Calculations on the reaction SiH3Cl* → SiH3* + Cl* on Ni/Si-terminated NiSi(111) precovered with 1.9 acac per nm² (1.54 nm² cell, acac: acetylacetonate) with harmonic transition-state theory on RPBE//rev-vdW-DF2 (remark: getting through the layer probably has a higher barrier; the reactant is unbound in this method, so this means little) yield a log10 k_fwd (s⁻¹) at 200 °C of 6.8, a log10 k_fwd (s⁻¹) at 300 °C of 7.6 and a log10 k_fwd (s⁻¹) at 400 °C of 8.1. With hybrid DFT (HSE06), we obtain for substitutional Hf on the Si site next to substitutional S on the O site in alpha-quartz SiO2 (lowest-energy configuration for each charge state) (remark: the supercell may bias an open shell's anisotropy; not checked against measurements) a (+1/0) charge transition level above the VBM at -1.5% hydrostatic volume change of 2.084 eV, a (+1/0) charge transition level above the VBM at +1.5% hydrostatic volume change of 1.944 eV, a (+1/0) charge transition level above the VBM at -2% biaxial strain in the (001) plane of 2.179 eV, a (+1/0) charge transition level above the VBM at +2% biaxial strain in the (001) plane of 1.788 eV, a CTL (+1/0) from the valence band edge at -1% strain, [100] uniaxial loading, most favourable orientation of 2.080 eV and a CTL (+1/0) from the valence band edge at +1% strain, [100] uniaxial loading, most favourable orientation of 1.970 eV. With harmonic transition-state theory on optB88-vdW//rev-vdW-DF2, we obtain for the elementary step *SiOC(CH3)(CHC(CH3)(O)) → *acac + *Si over Ir(100) (acac: acetylacetonate) (remark: the same calculation in rev-vdW-DF2 missed its lab check on barriers; the barrier may be too low, as DFT didn't follow the whole path) a log10 k_fwd (s⁻¹) at 200 °C of 7.5, a log10 k_fwd (s⁻¹) at 300 °C of 8.4, a log10 k_fwd (s⁻¹) at 400 °C of 9.0 and a log10 of the reverse rate coefficient in s⁻¹ per surface site at 300 °C, for unit coverages of the reacting species of 6.5. Calculations on gaseous Ti(C18H15As)2Cl4 (C18H15As has SMILES c1ccc([As](c2ccccc2)c2ccccc2)cc1) (from the crystal with space group P-1, 1 formula unit per primitive cell, an ordered model of a disordered crystal) with r2SCAN on an unrelaxed geometry taken from a crystal yield a S = 1 − S = 0 energy difference of 223 kJ/mol.